Ru(10-11) with adsorbed HCN by rev-vdW-DF2 => zero-point energy change on adsorption 0.04 eV, net Bader charge on the adsorbate -0.78 e, work function change on adsorption (one adsorbate per 0.93 nm²) -0.10 eV, highest harmonic wavenumber of the adsorbate 2954 cm-1
SiH2Cl2 adsorbed on Si-terminated IrSi(011) (axes b < a < c) by rev-vdW-DF2 (remark: some starts fell apart, so it may be short-lived) => zero-point energy change on adsorption -0.01 eV, net Bader charge on the adsorbate 0.00 e, work function change on adsorption (one adsorbate per 1.57 nm²) -0.19 eV, highest harmonic wavenumber of the adsorbate 2193 cm-1
Mo(321) with adsorbed HN(CH3)2 by rev-vdW-DF2 => zero-point energy change on adsorption 0.06 eV, net Bader charge on the adsorbate 0.01 e, work function change on adsorption (one adsorbate per 1.11 nm²) -0.80 eV, highest harmonic wavenumber of the adsorbate 3270 cm-1
Co(CH2CHCH2)(CO)3/CoSi(100) with mixed Co/Si termination by rev-vdW-DF2 (remark: some starts fell apart, so it may be short-lived) => zero-point energy change on adsorption -0.01 eV, net Bader charge on the adsorbate -1.29 e, work function change on adsorption (one adsorbate per 1.56 nm²) -0.03 eV, highest harmonic wavenumber of the adsorbate 3122 cm-1
CH3CCN(CH3)CH3/NiAl(110) with mixed Al/Ni termination by rev-vdW-DF2 => zero-point energy change on adsorption 0.03 eV, net Bader charge on the adsorbate -1.35 e, work function change on adsorption (one adsorbate per 0.94 nm²) -1.08 eV, highest harmonic wavenumber of the adsorbate 3015 cm-1
Ni(111) with adsorbed C2H6 by rev-vdW-DF2 => zero-point energy change on adsorption 0 eV, net Bader charge on the adsorbate -0.02 e, work function change on adsorption (one adsorbate per 0.85 nm²) -0.27 eV, highest harmonic wavenumber of the adsorbate 3009 cm-1
H2O adsorbed on Pt(111) by rev-vdW-DF2 => zero-point energy change on adsorption 0.07 eV, net Bader charge on the adsorbate 0.10 e, work function change on adsorption (one adsorbate per 1.29 nm²) -0.44 eV, highest harmonic wavenumber of the adsorbate 3655 cm-1
CH3C(CH2)CH3 adsorbed on Ru/Si-terminated CsCl-type RuSi(110) by rev-vdW-DF2 => zero-point energy change on adsorption 0.04 eV, net Bader charge on the adsorbate -0.06 e, work function change on adsorption (one adsorbate per 0.97 nm²) -0.78 eV, highest harmonic wavenumber of the adsorbate 3086 cm-1
C2H2 adsorbed on the (110) facet of tetragonal-phase MoSi2 terminated by molybdenum and silicon by rev-vdW-DF2 => zero-point energy change on adsorption 0.11 eV, net Bader charge on the adsorbate -1.67 e, work function change on adsorption (one adsorbate per 1.25 nm²) -0.12 eV, highest harmonic wavenumber of the adsorbate 3029 cm-1
Ni(dmap)2 adsorbed on Ni-terminated δ-Ni2Si(100) (axes b < a < c), dmap: 1-dimethylamino-2-propoxide by rev-vdW-DF2 => zero-point energy change on adsorption 0 eV, net Bader charge on the adsorbate -0.03 e, work function change on adsorption (one adsorbate per 1.57 nm²) -1.65 eV, highest harmonic wavenumber of the adsorbate 3055 cm-1
Cl adatom on Al/Rh-terminated RhAl(110) by rev-vdW-DF2 => zero-point energy change on adsorption 0.03 eV, net Bader charge on the adsorbate -0.65 e, work function change on adsorption (one adsorbate per 1.01 nm²) 0.01 eV, highest harmonic wavenumber of the adsorbate 221 cm-1
atomic Cl adsorbed on Si-terminated C54-TiSi2(111) by rev-vdW-DF2 => zero-point energy change on adsorption 0.03 eV, net Bader charge on the adsorbate -0.70 e, work function change on adsorption (one adsorbate per 1.36 nm²) 0.09 eV, highest harmonic wavenumber of the adsorbate 238 cm-1
SiF2 adsorbed on Si-terminated NbSi2(10-12) by rev-vdW-DF2 => zero-point energy change on adsorption 0.05 eV, net Bader charge on the adsorbate -0.16 e, work function change on adsorption (one adsorbate per 1.53 nm²) 0.14 eV, highest harmonic wavenumber of the adsorbate 852 cm-1
SiHF3 adsorption on Si-terminated MnP-type RhSi(011), axes ordered b < a < c by rev-vdW-DF2 => zero-point energy change on adsorption 0.01 eV, net Bader charge on the adsorbate -0.06 e, work function change on adsorption (one adsorbate per 1.58 nm²) 0.16 eV, highest harmonic wavenumber of the adsorbate 2228 cm-1
SiH3Cl* on Si-terminated PtSi(011) (setting with b < a < c) by rev-vdW-DF2 => zero-point energy change on adsorption 0.02 eV, net Bader charge on the adsorbate -0.03 e, work function change on adsorption (one adsorbate per 1.58 nm²) -0.10 eV, highest harmonic wavenumber of the adsorbate 2189 cm-1
Ir(MeCp)(cod) adsorbed on Ir(211), cod: 1,5-cyclooctadiene by rev-vdW-DF2 => zero-point energy change on adsorption -0.12 eV, net Bader charge on the adsorbate -0.22 e, work function change on adsorption (one adsorbate per 1.82 nm²) -0.99 eV, highest harmonic wavenumber of the adsorbate 3073 cm-1
TiF3/TiN(100) with mixed N/Ti termination by rev-vdW-DF2 => zero-point energy change on adsorption 0.04 eV, net Bader charge on the adsorbate -0.39 e, work function change on adsorption (one adsorbate per 1.07 nm²) 0.37 eV, highest harmonic wavenumber of the adsorbate 565 cm-1
Ni(CO)4 adsorbed on Ni/Si-terminated NiSi(010) (axes b < a < c) by rev-vdW-DF2 => zero-point energy change on adsorption -0.03 eV, net Bader charge on the adsorbate -2.24 e, work function change on adsorption (one adsorbate per 1.16 nm²) 0.24 eV, highest harmonic wavenumber of the adsorbate 2065 cm-1
Al(CH3O)I2 adsorbed on Al-terminated Al3Ta(110) by rev-vdW-DF2 => zero-point energy change on adsorption 0.02 eV, net Bader charge on the adsorbate -0.92 e, work function change on adsorption (one adsorbate per 1.4 nm²) 0.05 eV, highest harmonic wavenumber of the adsorbate 3013 cm-1
Rh(111) with adsorbed CH3NH2 by rev-vdW-DF2 => zero-point energy change on adsorption 0.08 eV, net Bader charge on the adsorbate 0.19 e, work function change on adsorption (one adsorbate per 1.01 nm²) -1.04 eV, highest harmonic wavenumber of the adsorbate 3387 cm-1
HBr/Al3Sc(111) with mixed Al/Sc termination by rev-vdW-DF2 (remark: some starts fell apart, so it may be short-lived) => zero-point energy change on adsorption 0.03 eV, net Bader charge on the adsorbate -0.06 e, work function change on adsorption (one adsorbate per 1.16 nm²) -0.34 eV, highest harmonic wavenumber of the adsorbate 2330 cm-1
adsorbed C2H4 on Al-terminated θ-CuAl2(001) by rev-vdW-DF2 => zero-point energy change on adsorption 0.03 eV, net Bader charge on the adsorbate -1.36 e, work function change on adsorption (one adsorbate per 1.46 nm²) -0.01 eV, highest harmonic wavenumber of the adsorbate 2936 cm-1
I* on Cu(111) by rev-vdW-DF2 => zero-point energy change on adsorption 0.01 eV, net Bader charge on the adsorbate -0.25 e, work function change on adsorption (one adsorbate per 0.9 nm²) -0.12 eV, highest harmonic wavenumber of the adsorbate 110 cm-1
Si2Cl6 adsorbed on Si-terminated Mo5Si3(110) by rev-vdW-DF2 => zero-point energy change on adsorption 0.02 eV, net Bader charge on the adsorbate -0.07 e, work function change on adsorption (one adsorbate per 1.01 nm²) -0.10 eV, highest harmonic wavenumber of the adsorbate 590 cm-1
SiH3F adsorbate on the silicon-terminated (112) face of tetragonal-phase WSi2 by rev-vdW-DF2 => zero-point energy change on adsorption 0.02 eV, net Bader charge on the adsorbate -0.05 e, work function change on adsorption (one adsorbate per 1.24 nm²) 0.33 eV, highest harmonic wavenumber of the adsorbate 2179 cm-1
adsorbed Al(CH3CH(CH2)CH3)2Cl on the Al–Co-terminated (110) surface of CoAl by rev-vdW-DF2 (remark: some starts fell apart, so it may be short-lived) => zero-point energy change on adsorption -0.08 eV, net Bader charge on the adsorbate -0.06 e, work function change on adsorption (one adsorbate per 1.6 nm²) -0.25 eV, highest harmonic wavenumber of the adsorbate 2993 cm-1
Br* on Si-terminated TaSi2(10-12) (* = surface-bound atom) by rev-vdW-DF2 => zero-point energy change on adsorption 0.02 eV, net Bader charge on the adsorbate -0.57 e, work function change on adsorption (one adsorbate per 1.53 nm²) -0.11 eV, highest harmonic wavenumber of the adsorbate 163 cm-1
CH3NCH2/ε-TaN(10-11) (N-terminated surface) by rev-vdW-DF2 => zero-point energy change on adsorption 0.05 eV, net Bader charge on the adsorbate -0.92 e, work function change on adsorption (one adsorbate per 1.12 nm²) -0.32 eV, highest harmonic wavenumber of the adsorbate 3026 cm-1
HCl adsorbed on Mo/N-terminated β-Mo2N(001) by rev-vdW-DF2 (remark: some starts fell apart, so it may be short-lived) => zero-point energy change on adsorption 0.03 eV, net Bader charge on the adsorbate 0.00 e, work function change on adsorption (one adsorbate per 1.08 nm²) -0.28 eV, highest harmonic wavenumber of the adsorbate 2601 cm-1
Co(iPr-amd)2 adsorbed on Si-terminated CoSi2(111), iPr-amd: N,N'-diisopropylacetamidinate by rev-vdW-DF2 => zero-point energy change on adsorption 0.07 eV, net Bader charge on the adsorbate -0.81 e, work function change on adsorption (one adsorbate per 1.49 nm²) -1.70 eV, highest harmonic wavenumber of the adsorbate 3067 cm-1
Al(CH3CH(CH2)CH3)2Cl on the Al termination of Al3Ti(110) by rev-vdW-DF2 (remark: some starts fell apart, so it may be short-lived) => zero-point energy change on adsorption -0.01 eV, net Bader charge on the adsorbate -1.02 e, work function change on adsorption (one adsorbate per 1.87 nm²) -0.08 eV, highest harmonic wavenumber of the adsorbate 3000 cm-1
Cl* on Co(0001) by rev-vdW-DF2 => zero-point energy change on adsorption 0.03 eV, net Bader charge on the adsorbate -0.50 e, work function change on adsorption (one adsorbate per 0.85 nm²) -0.04 eV, highest harmonic wavenumber of the adsorbate 235 cm-1